Computed values

Sc-doped wurtzite Zn₀.₆₇Mg₀.₃₃O with Sc on 12.5% of cation sites and charge-compensating vacancies on 6.25% of cation sites, stress-free, one quasi-random Zn23Mg16Sc6O48 cell, single domain | r2SCAN+rVV10 (remark: functionals disagree widely) | clamped-ion piezoelectric coefficient e33 -0.30 C/m2 | e33^int 3.14 C/m2
polar Pca2₁ ZrO₂ with cation-site fractions of 3.12% Ge and 3.12% Sn, stress-free, one quasi-random Zr30GeSnO64 cell, single domain, axis 1 the long one and 3 along the polarization as counted from fluorite | r2SCAN+rVV10 | clamped-ion piezoelectric coefficient e33 0.62 C/m2 | e33^int -2.62 C/m2 | elastic constant C33 without internal-strain relaxation 428 GPa
In-La co-doped wurtzite AlN with 16.7% In and 16.7% La on the cation sites, stress-free, one quasi-random Al32In8La8N48 cell, single domain | r2SCAN+rVV10 | clamped-ion piezoelectric coefficient e33 -0.66 C/m2 | e33^int 1.88 C/m2 | elastic constant C33 without internal-strain relaxation 375 GPa